Calculated properties

According to harmonic transition-state theory on optB88-vdW//rev-vdW-DF2, the ring-opening step C6(ring, ad) → C6(chain, ad) at the Mo(110) surface (chain-C6: a chain of bare carbon atoms, ring-C6: a ring of bare carbon atoms) (remark: the same calculation in rev-vdW-DF2 missed its lab check on barriers; the saddle has no imaginary mode on a rigid slab; the barrier may be too low, as DFT didn't follow the whole path) has a log10(k_1/s⁻¹), forward step, T = 200 °C of 6.2, a log10(k_1/s⁻¹), forward step, T = 300 °C of 7.5, a log10(k_1/s⁻¹), forward step, T = 400 °C of 8.4 and a log10 of the reverse rate constant in s⁻¹ at 300 °C of -3.5. According to HSE06, the H_{i}-F_{O} complex in baddeleyite (zirconium oxide) (charge +1, spin 1/2, on the O site with 3 Zr at a mean 2.09 Å, about C1 symmetry, nucleus: Zr with 6 O at 2.11 to 2.21 Å and 1 F at 2.23 Å, with the most spin) (remark: this charge is never the stable one) has a local spin population from Voronoi analysis of 0.401 electrons, a PAW-sphere s spin population of the atom of 0.032 electrons, a p-orbital spin population in the atom's PAW sphere of 0.001 electrons, a d contribution to the site's PAW-sphere spin magnetisation of 0.296 electrons and an atomic f spin population ρ_f (PAW sphere) of 0.001 electrons. According to PBEsol, Sr-doped ferroelectric ZrO2 (Pca21, 6.25% cation substitution, 3.12% of O sites vacant for charge compensation) with dopants filling adjacent (001) cation planes one after another (mechanically free Zr30Sr2O62 cell, single-domain switching by way of Pbcm, oxygen traversing the cation layers) (remark: the same calculation in r2SCAN+rVV10 missed its lab check; real films switch at far lower fields) has an E_c,int from the path's maximum slope, forward direction of 16.1 MV/cm and an intrinsic switching field from the maximum slope of the energy path, backward of 16.2 MV/cm. According to r2SCAN, Lu-substituted wurtzite GaN (50% cation-site substitution) (fully relaxed, one Ga24Lu24N48 SQS, uniform switching through the layered hexagonal (P6_3/mmc) structure) (remark: not checked against measurements) has a ferroelectric switching barrier of 138.6 meV per formula unit, an energy difference between the reversed and initial states at fixed dopant positions of 4.6 meV per formula unit and a ferroelectric polarization P_s along c, half of the total reversal 2P_s of 96.2 μC/cm².